formula & symmetry & system & functional & remark & result \\
\hline
amorphous SiO$_2$ surface with 4.1 OH groups per nm² & - & band of the twist of CH2 bonded to C and N (mixed with the wag of CH2 bonded to C and N; one mode per cell) at the reacting site after the step O-H* + (O)2Hf(NEtMe)2* → (O)3Hf(NEtMe)* + HNEtMe (earlier: Hf(NEtMe)4 binds at O-H and loses NEtMe as HNEtMe, then the grafted group loses NEtMe as HNEtMe to another O-H), supercell cross-section 1.5 nm² & r2SCAN+rVV10 & not checked against measurements; one small patch, and a learned potential made the glass; the product may have lower forms & out-of-plane IR intensity per cell 0.7 km/mol \\
thermal atomic layer deposition of HfSi on the silicon-terminated HfSi(210) surface (lattice parameters b < c < a) using HfI$_4$ followed by SiH$_3$CH$_3$ & - & doses: 10 Pa for 2 s then 100 Pa for 10 s, with 5 s purges & a mean-field microkinetic model on optB88-vdW//rev-vdW-DF2 (worse than guessing on published processes) & this model missed its lab check; saturation is unsure, as dense layers rebuild the surface; no growth of HfSi, with solid SiC favoured; that may be false, as this functional puts deposition too far uphill & net growth per cycle (GPC) of Hf at 200 °C 0.00 atoms/nm²; net growth per cycle (GPC) of Si at 200 °C 0.00 atoms/nm²; net growth per cycle (GPC) of Hf at 300 °C 0.00 atoms/nm²; net growth per cycle (GPC) of Si at 300 °C 0.00 atoms/nm²; net growth per cycle (GPC) of Hf at 400 °C 0.00 atoms/nm²; net growth per cycle (GPC) of Si at 400 °C 0.00 atoms/nm² \\
COOH on Ru(10$\bar{1}$5) + 1.2 chd/nm² precoverage & - & 1.69 nm² cell, chd: 1,3-cyclohexadiene & r2SCAN+rVV10//rev-vdW-DF2 & the same calculation in rev-vdW-DF2 missed its lab check on clean surfaces; the clean surface's cell may differ in width & change in adsorbate binding energy from the clean surface (positive = weakened, negative = strengthened) 0.06 eV \\
rhombohedral LaAlO3 & R-3c & Hf on Al's site next to N on O's site, in its lowest form at each charge & r²SCAN & rough, as the host's stress is far from linear; not checked against measurements & trace of the relaxation volume tensor for q = +2, E$_F$ at the VBM 19.1 Å³; relaxation volume ΔV$_{rel}$ of the +2 charge state, Fermi energy at the conduction band edge 17.2 Å³; dE_f/dε_∥ ((001) biaxial strain, tension positive, charge state +2, E$_F$ = E$_{VBM}$) -454 meV/%; lowest slope of formation energy vs. tensile strain among defect orientations, uniaxial stress along [100], charge +2, Fermi level at the valence band maximum -162 meV/%; strain coefficient of the formation energy (tension positive) for uniaxial loading along [100] with free lateral relaxation, most positive over orientations, charge +2, Fermi level at E$_V$ -48 meV/% \\
orthorhombic Hf$_{0.5}$Zr$_{0.5}$O$_2$ sandwiched between two TiN(111) electrodes & - & Ti atom (bonded to 3 N at 2.07 to 2.11 Å and 1 O at 2.15 Å; 4.1 Å from the defect's centre; in the electrode's outer plane that the polarization points away from) at F on O's site (1.4 Å outside the electrode's outer plane that the polarization points away from) in a stack & PBEsol ΔSCF on r2SCAN geometries & atoms' shifts narrowly missed their lab check; one small model of the interface; atoms move off their sites; the stack's own moments are left out & Ti 2p core-level shift relative to the same atom in the defect-free structure -0.20 eV; initial-state term of ΔE$_B$(Ti 2p) relative to the same atom in the defect-free model -0.24 eV; final-state component of the Ti 2p CLS vs. the same atom in the defect-free cell 0.04 eV \\
PtCl2(CO)2 + CH3C(O)OH → Pt(CH3C(O)O)Cl(CO)2 + HCl (protonolysis, gas phase) & - & - & PBE0-D3(BJ)//ωB97X-D3(BJ) & the same calculation in ωB97M-V missed its lab check on activation energies & TS enthalpy at 298 K relative to separated reactants (singlet pathway, step 2 of 2) 13.7 kJ/mol \\
AB-type thermal ALD of Ir on the Ir(111) surface (A = Ir(hfac)(CO)$_2$, B = H$_2$O$_2$) & - & doses: 10 Pa for 2 s then 100 Pa for 10 s, with 5 s purges, hfac: hexafluoroacetylacetonate & a mean-field microkinetic model on rev-vdW-DF2 (worse than guessing on published processes) & this model missed its lab check; the model has no sink for the precursor's carbon, so any that stays limits growth; self-limited growth & net growth per cycle (GPC) of Ir at 300 °C 2.4 atoms/nm² \\
hydroxylated monoclinic ZrO2(001), with 7.5 bridging OH per nm² & - & surface Zr atom (bonded to 6 O, and to O of the adsorbate; 1.1 Å below the adsorbate-free surface's top heavy atom) beside the adsorbed product of the step O-HfCl3* + H2O → O-HfCl2(OH)* + HCl (earlier: HfCl4 binds at O-H and loses Cl as HCl), coverage 0.93 per nm² & r2SCAN ΔSCF on r2SCAN+rVV10 geometries & its lab check passed, but had no case like this; the product may have lower forms; less sure for a transition metal in a compound & Zr 3d5/2 core-level shift with respect to the substrate line 0.24 eV; Zr 3d5/2 initial-state shift vs. the substrate line 0.07 eV; Zr 3d5/2 core-level shift from the substrate line (final-state part only) 0.17 eV \\
gaseous SiH3 & - & name: silyl radical & binary-encounter-Bethe (BEB) theory on G0W0 levels//ωB97X-D3(BJ) & not checked against measurements & electron-impact TICS at 10 eV 0.144 Å²; electron-impact TICS at 12 eV 0.422 Å²; electron-impact TICS at 15 eV 1.15 Å²; electron-impact TICS at 20 eV 2.48 Å²; electron-impact TICS at 30 eV 4.14 Å²; electron-impact TICS at 50 eV 5.01 Å² \\
perovskite SrZrO$_3$/BaZrO$_3$ (111) superlattice & - & 1 and 1 cation planes in turn, stress-free, space group Pmn21, pseudocubic axes a ≤ b ≤ c, single domain at 0 K and fixed strain & r2SCAN+rVV10 with PBEsol's Born charges and ε∞ & not checked against measurements; the cell is polar, so this may be a frozen ferroelectric's response & relative permittivity perpendicular to the layers, evaluated between ±1 MV/cm 43.6; ΔP$_⊥$ at an out-of-plane field of 1 MV/cm 3.78 μC cm⁻²; dielectric energy density under a field of 1 MV/cm applied normal to the layers 1.91 J/cm³ \\
cubic Y$_2$O$_3$ & - & Hf atom occupying an Y lattice site adjacent to an O-site vacancy, charge +1, on the Y site with 6 O at 2.25 to 2.33 Å, atom: Y with 5 O at 2.22 to 2.32 Å, 2.3 Å from the defect & PBEsol ΔSCF on r2SCAN geometries & such values missed their lab check, which had only other elements & Y 3d BE shift referenced to the same crystallographic site in the pristine host 0.04 eV; Y 3d core-level shift with respect to the site-averaged pristine bulk value 0.02 eV \\
β-Si3N4(10-10) with 4.5 NH2 and 4.5 NH per nm², after replacing 4.5 NH2 per nm² by Cl & - & 1.32 nm² cell & rev-vdW-DF2//r2SCAN+rVV10 & - & ΔV$_{vac}$ relative to the unmodified surface, referenced to the bulk-like potential in the slab interior 1.55 eV \\
substrate-free Hf$_{0.5}$Zr$_{0.5}$O$_2$ film with a thickness of 8 cation layers, cut parallel to the (101) plane of the polar Pca21 crystal & - & polar direction c, Hf/Zr/Hf/Zr plane sequence, each surface loses 1 O per 37 Å² cell and gains 2 Cl per O lost & PBEsol on r2SCAN+rVV10 geometries & not checked against measurements; it may have no barrier to the lower form; only metastable & vacuum level difference between the polar faces (positive minus negative) -1.62 eV \\
a-GaZnO (Ga:Zn = 1:2) & - & Ga atom (with a share of the trapped electrons; neighbours O at 1.84, 1.88 and 2.14 Å; nearest metal Ga at 2.56 Å; 1.49 Å from the defect) at an O vacancy holding one H (charge -1; as H on metal; the missing O was bonded to 3 Ga; nearest metals Ga at 1.5 Å, Ga at 1.9 Å, Ga at 2.0 Å, Zn at 2.5 Å and Zn at 3.4 Å) & LAK ΔSCF on r2SCAN geometries & not checked against measurements; a learned potential made the glass; it may ionize in a larger cell; metals trap two of the electrons, and in HSE06 such forms are almost never as stable as charge +1; without the cell's charged background, about 0.2 eV higher per unit of positive charge & ΔE$_B$(Ga 2p) with respect to the pristine-film Ga average -1.08 eV \\
α-AlF$_3$(01$\bar{1}$2) at its sixfold-coordinated site & - & reaction Al* + NMe3(g) → Al(NMe3)* at a top Al atom (originally bonded to 6 F), 1.92 nm^2 surface supercell & RPBE//r2SCAN+rVV10 & not checked against measurements; a state may be metastable & reaction energy ΔE for taking up the ligand -0.35 eV \\
cubic ordered Mg$_{0.125}$Zn$_{0.875}$Se & F$\bar{4}$3m & Nb atom occupying a Zn lattice site, ordered-alloy cell, site 4b, Se coordination number 4, mean interatomic distance to these Se atoms 2.47 Å & HSE06 & less sure for a partly filled d or f shell; a charge may not be stable; the host's gap may be too narrow & (2+/3+) level relative to the valence band maximum 0.02 eV; (2+/3+) level's depth below the conduction band minimum 2.48 eV \\